DFT results

| Crystal | Symmetry | Case | Method | Result |
|---|---|---|---|---|
| Gd2O5Zr (110) surface | Cmcm, #63 | - | DFT (r2SCAN) | ionization potential 5.6 eV |
| F4SnZn | P-1, #2 | - | hybrid DFT (HSE06) | net magnetic moment μ 0.0 μB per atom |
| Y2PdSb2 | P63mc | - | DFT (r2SCAN) | density 6.85 g/cc; energy above the convex hull of competing phases 48 meV per atom; cohesive energy (E_coh) 4.74 eV/atom; total density of states (TDOS) at E_F 0.08 per eV per atom |
| CuIn3Sb2Te2 | P-4m2, #115 | temperature: 300, mass of: Cu, mass: 107.9 | Boltzmann equation in PET-MAD, on a structure that the potential relaxed and DFT didn't, with Cu's mass set to 107.9 | average lattice thermal conductivity at 300 K from the Boltzmann transport equation (machine-learned potential, mass of one element changed) 6.77 W/mK; largest eigenvalue of the κ_l tensor at 300 K (Peierls–Boltzmann equation, machine-learned force field, mass of one species rescaled) 7.04 W/mK; lowest directional κ_L at 300 K from the phonon Boltzmann transport equation using a machine-learning interatomic potential, with one element's mass modified 6.22 W/mK; κ_L,max/κ_L,min at 300 K with the mass of one element altered (MLIP, BTE) 1.13; directionally averaged lattice thermal conductivity of the isotopically pure crystal at 300 K from the Boltzmann transport equation using a machine-learned interatomic potential, with a modified mass for one element 6.82 W/mK; average fractional linewidth Γ/ω at T = 300 K from the ML-potential phonon BTE with a fictitious mass for one atomic species 1.50 % |